DFT results

Experimentally, CrB2 (P6/mmm) has a work function of 3.18 eV (extrapolated to 0 K from linear high-temperature dependence). When the (11-23) surface of AlB2-type chromium diboride is calculated with r2SCAN, the electron work function is 4.74 eV.

We ran HSE06+D3 on Bi(SO4)F3 (P2_12_12_1) and found that its calculated electronic band gap is 2.73 eV.

When Sc17Mo3ReO36 (P1) is calculated with r2SCAN, the calculated electronic band gap is 0.49 eV.

When calcite-type gallium orthoborate is calculated with the study of doping limits (r2SCAN, against HSE06's band edges), the E_C − E_F at the n-type doping limit is 0.47 eV and the p-type doping limit relative to the valence band maximum is 1.11 eV.

When the (010) surface of Bi3AlTa12O36 (Cm) is calculated with r2SCAN, the E_vac − E_VBM is 7.45 eV.

When substitutional silicon on the tellurium site in ordered Cd0.8Zn0.2Te (R3m) is calculated with the study of a defect (r2SCAN+rVV10, against HSE06's band edges, with one trapped carrier's self-interaction removed), the formation energy of the defect with the Fermi level at mid-gap, under growth conditions that favour it is 2.26 eV.

When BaSbF5 (Pbcm) is calculated with r2SCAN, the elastic shear modulus is 18 GPa and the Young's modulus E is 45 GPa.

When LiCeO2 (P21/c) is calculated with r2SCAN, the elastic shear modulus is 54 GPa and the Young's modulus E is 140 GPa.

When the (111) surface of Zr2Ir6B (Fm-3m) is calculated with RPBE, the RPBE adsorption energy of CO is -1.761 eV.

We ran r2SCAN on Sr4Mg3Au (P4/mmm) and found that its ΔE_f is -0.21 eV atom⁻¹.

When Cs2NaGaF6 (R-3m) is calculated with G0W0 from r2SCAN, the calculated E_g^QP (G₀W₀) is 11.10 eV.

We ran r2SCAN+U on NiAsO3 (P1) and found that its elastic shear modulus is 49 GPa and its Young's modulus E is 126 GPa.

We ran r2SCAN+rVV10 on the (10-10) surface of In2MoO6 (P321) and found that its γ_surf is 1.34 J/m².

We ran r2SCANh on Hg2CdSe3 (Cc) and found that its ΔE_f is -0.46 eV atom⁻¹.

We ran r2SCAN+rVV10 on the (100) surface of As2TeSe2 (C2/m) and found that its electron affinity (semilocal DFT) is 4.39 eV and its ionization energy (IE) calculated with a semilocal XC functional is 4.91 eV.

When Ti2CdN (P63/mmc) is calculated with r2SCAN, the ΔE_f is -1.12 eV atom⁻¹.

When the (100) surface of Cu9Al27SbAs17Se18 (Pmm2) is calculated with r2SCAN (remark: may be polar), the γ_surf is 0.70 J/m².

When Co7Ni3 (Amm2) is calculated with r2SCAN, the root mean square Fermi velocity is 4.95 10⁵ m/s, the a-axis plasma energy ħω_p is 6.57 eV, the ω_p,b is 6.69 eV and the Drude plasma frequency for E ∥ c is 6.47 eV.

We ran r2SCAN+U with 0.1 eV on Ti on BaCa3Ti4O12 (P4/mmm) (element: O, u: Ti 0.1) and found that its surface V_O formation energy is 5.28 eV.

We ran r2SCAN on the (021) surface of Ca3Au (Pnma) and found that its electron work function is 2.85 eV.

We ran r2SCAN+U, at the ground state's structure on Ac3Al5O12 (Ia-3d) and found that its estimated energy separation from the Ce³⁺ 5d state to the conduction band minimum is 0.66 eV.

We ran r2SCAN+rVV10 on stannite Cu2HgSnSe4 and found that its incompressibility is 64 GPa.

We ran HSE06 on Cd3BeS4 (I-42m) and found that its calculated electronic band gap is 2.70 eV.

We ran HSE06 on lutetium monosilicate (C2/c) and found that its total (electronic + ionic) dielectric constant is 8.9.